Simulation summary

tetragonal Mn3FeCo4 [P4/mmm] by r2SCAN+rVV10 -> average DOS within approximately ±0.4 eV of the Fermi level 0.644 states/eV per atom, degree of spin polarisation around E_F 55.46 %, maximum site-projected spin moment 3.182 μB
β-Nb2C [P-31m], Ag substituting for Nb, 1 in 18 by r²SCAN -> average DOS within approximately ±0.4 eV of the Fermi level 0.456 states/eV per atom
monoclinic Hf3S2SeTe3 [Cm] by HISS -> average DOS within approximately ±0.4 eV of the Fermi level 0.045 states/eV per atom
Hf3Ti2Se9Te [P3m1] by SCAN+rVV10 -> average DOS within approximately ±0.4 eV of the Fermi level 0.213 states/eV per atom
Ti2VMo5N4 [Pmm2], neutral Ti vacancy (site 1 of 2), 24-atom cell by LDA -> average DOS within approximately ±0.4 eV of the Fermi level 0.585 states/eV per atom
LuFe4Al8 [I4/mmm], neutral Al vacancy (14-fold site), 26-atom cell by PBEsol -> average DOS within approximately ±0.4 eV of the Fermi level 0.645 states/eV per atom, degree of spin polarisation around E_F -26.41 %, maximum site-projected spin moment 1.479 μB
orthorhombic CaAg2In5 [Immm], Cu_Ag, 1 of 6 replaced by LDA -> average DOS within approximately ±0.4 eV of the Fermi level 0.323 states/eV per atom
monoclinic TiVMo2N4 [P2/m] by vdW-DF3-opt1 -> average DOS within approximately ±0.4 eV of the Fermi level 0.423 states/eV per atom
orthorhombic Pt6Ni5Si [Cmmm] by PBEsol -> average DOS within approximately ±0.4 eV of the Fermi level 1.317 states/eV per atom, degree of spin polarisation around E_F -32.00 %, modulus of rigidity (Hill average) 89.43 GPa, Young's modulus (Voigt–Reuss–Hill average) 239.7 GPa, maximum site-projected spin moment 0.666 μB, Poisson's ratio ν_H in the Hill approximation 0.340
monoclinic Y4InS2 [P2_1/m], neutral S_i, 28-site supercell by HISS -> average DOS within approximately ±0.4 eV of the Fermi level 0.440 states/eV per atom
monoclinic Y6As5S [C2/m], neutral v_Y (site 1 of 2), 36-site supercell by PBEsol -> average DOS within approximately ±0.4 eV of the Fermi level 0.194 states/eV per atom
tetragonal V2Pt3 [I4/mmm] by MS-B86bl -> average DOS within approximately ±0.4 eV of the Fermi level 0.749 states/eV per atom